DFT results

According to r²SCAN, Ni3RuSi4 (Pm) has a phonon-limited resistivity at 300 K along the most conductive direction (r2SCAN) of 13.64 uOhm cm.
According to r²SCAN, CaP (P-62m) has a cell volume per atom of 24.1 Å³ per atom.
According to r²SCAN, the (101) surface of CuInTeS (I212121) has a surface energy per unit area of 0.34 J m-2.
According to r2SCAN+U, ZnNi9O10 (P-1) has a phonon mean free path at 50% cumulative lattice thermal conductivity at 300 K (BTE, r2SCAN+U) of 89.2 nm and a r2SCAN+U BTE 4ph share of heat-carrying phonon scattering at T = 300 K of 5.9 %.
According to r²SCAN, ZrCu4Al2 (I4/mmm) has a magnetization M of 0.00 μB/atom.
According to r2SCAN+rVV10, rocksalt CaO (Fm-3m) has a lattice thermal conductivity along the most conductive direction at 300 K (BTE, r2SCAN) of 31.83 W/(m K).
According to G0W0@r2SCAN, ordered Ba0.5Sr0.5Ga2 (P6/mmm) has an inelastic lifetime τ of 2 eV electrons in the G0W0 approximation of 3.8 fs, an inelastic mean free path (IMFP) of 2 eV electrons from G₀W₀ of 2.4 nm, an inelastic mean free path (IMFP) of 5 eV electrons from G₀W₀ of 1.11 nm, a G0W0 hole lifetime at 2 eV of 1.9 fs and a hole λ_inel (2 eV, G₀W₀) of 1.1 nm.
At the HSE level, In2Sn3S7 (P21/m) shows a calculated smallest direct gap of 1.01 eV.
According to Meep, on r2SCAN+rVV10, Sn3Te2Se (P-3m1) has a wire-grid polarizer extinction ratio at 248 nm of 11.5 dB and a wire grid polarizer transmission (248 nm) of 40 %.
At the r2SCAN+rVV10 level, CsNdHgSe3 (Cmcm) shows a crystal density of 6.13 g/cc and an energy relative to competing phases of -16 meV per atom. Measurements on it find a density of 6.219 g/cm³ (orthorhombic, 153 K, calculated from X-ray cell).
At the the bands' velocities (r2SCAN, with PBEsol's spin-orbit correction) level, Sc5Si2Bi2 (Cmce) shows a plasma frequency (r2SCAN, with any SOC correction) of 1.69 eV.
At the r2SCAN+rVV10 level, the (14-50) surface of Ca3Au4 (R-3) shows a work function φ of 3.22 eV.